Task: estimate the DFT (r2SCAN) result for Sn3O4 in P42/mbc.
Answer: energy separation between the two highest valence bands 0.00 eV

Task: estimate the DFT (r2SCAN) result for ThPt2 in I4/mmm.
Answer: mean Bader atomic volume of thorium 20.2 Å^3 and mean Bader atomic volume of platinum 21.5 Å^3

Q: What does DFT (r2SCAN) give for Pt2SbS4 in I41/a?
A: The Im ε_inter at ħω = 3 eV is 20 and the Im ε_inter at ħω = 5 eV is 9.0.

Q: What does DFT (r2SCAN) give for Na2SrGdF8 in I-4m2?
A: The unsigned quadrupole coupling constant (QCC) of Gd is 21.4 MHz, the highest NQR transition frequency for Gd is 10.7 MHz, the zz component of the F electric-field-gradient tensor in its principal axis system is 3.72 ×10²¹ V/m² and the asymmetry parameter of the electric field gradient at F is 0.48.

Q: What does r2SCAN+rVV10 give for Am4OBr6 in P63mc?
A: The mean atomic volume is 28 Å³ per atom.

Task: estimate the DFT (r2SCAN) result for Ba3Ag2Ge2 in C2/m.
Answer: color coordinate L* 73, a* -6, b* value 7 and CIE 1976 a,b chroma 9

Q: What does DFT (r2SCAN) give for NaGdCr2O8 in I-4m2?
A: The n(Gd 5d) per atom summed over filled states is 1.1, the Gd 5d-band center vs. VBM (occupied states) is -2.75 eV, the n(Gd 4f) per atom summed over filled states is 7.1, the Gd 4f-band center vs. VBM (occupied states) is -2.21 eV, the n(Cr 3d) per atom summed over filled states is 3.9 and the Cr 3d-band center vs. VBM (occupied states) is -3.65 eV.

Task: estimate the r2SCAN+rVV10 result for C5H9GdN2O8 in C2221.
Answer: convex hull distance ΔE_hull 129 meV atom⁻¹, atomization energy per atom 4.93 eV per atom and theoretical density 2.43 g cm⁻³

Q: What does r2SCAN+rVV10 give for RbEuGeS4 in P21?
A: The heat of formation is -1.3 eV per atom.

Task: estimate the DFT (r2SCAN) result for Sr4Mg in I4/mmm.
Answer: logarithmic volume derivative of the magnetic moment -0.19 and K 14.4 GPa

Q: What does hybrid DFT (HSE06) give for Ba6RhAs2I3 in C2/m?
A: The computed smallest valence-to-conduction band separation at the same k-point is 1.97 eV, the computed band-gap energy (incl. SOC) is 1.94 eV and the computed minimum direct band gap with spin-orbit coupling is 1.96 eV.

Q: What does DFT (r2SCAN) give for Zr4CAs2N in P-3m1?
A: The plasma frequency is 3.67 eV, the square root of the mean-square Fermi velocity is 4.77 ×10⁵ m/s, the product of electrical resistivity ρ and carrier mean free path λ is 18.0 ×10⁻¹⁶ Ω m², the plasma frequency along the direction where it is lowest is 2.55 eV, the highest plasma frequency ωp in any direction is 4.11 eV and the product of resistivity and electron mean free path along the most favourable axis is 14.7 ×10⁻¹⁶ Ω m².

Q: What does r2SCAN+U+rVV10 give for PbMnBr6 in P-31m?
A: The first-neighbor distance r(Mn–Br) is 2.49 Å and the first-neighbor distance r(Pb–Br) is 3.01 Å.

Task: estimate the r2SCAN+U result for NiCoP4O12 in C2/c.
Answer: Pugh ratio (K/G) 1.73, longitudinal wave velocity 6.12 km s⁻¹, sound velocity vT (shear mode) 3.50 km s⁻¹, mean sound speed 3.89 km s⁻¹, Debye temperature θD 509 K and glass limit of κ_lat 1.4 W/mK

Task: estimate the DFT (r2SCAN) result for AgBiMo2O8 in I-4.
Answer: conduction-band density-of-states effective mass 6.1 m0, NC (300 K) 3.8e+20 per cm³, energy separation to the next conduction band 0.50 eV, mh* 10 m0, effective hole mass for density of states calculations 18 m0 and valence band effective density of states Nv at 300 K 2e+21 per cm³

Q: What does DFT (r2SCAN) give for Sr2PtAu3Zn4 in P-4m2?
A: The first-neighbor distance r(Au–Zn) is 2.56 Å, the first-neighbor distance r(Pt–Zn) is 2.57 Å and the first-neighbor distance r(Sr–Pt) is 3.33 Å.